Computed values

| Crystal | System | Functional | Remark | Average nearest-neighbour bond length in cation plane 7 starting from the higher-vacuum-level face [Å] |
|---|---|---|---|---|
| slab model of the antipolar orthorhombic Pbca Hf0.5Zr0.5O2 (210) surface (free-standing, 7 cation layers) | indices in the a, b, c = 10.0, 5.2, 5.1 Å setting, Hf/Zr alternating plane by plane, adsorbate-free | r2SCAN+rVV10 | not checked against measurements | 2.069 |